formula  symmetry  theory  ΔEf [eV per atom]
RbEuSiS₄  P2₁2₁2₁  r²SCAN+rVV10  -1.51
Cs₂PdAuBr₆  I4/mmm  r²SCAN+rVV10  -1.06
beta-TiFeH  Pmma  DFT (r2SCAN)  -0.26
La₃Pt₄In₇  C2/m  DFT (r2SCAN)  -0.88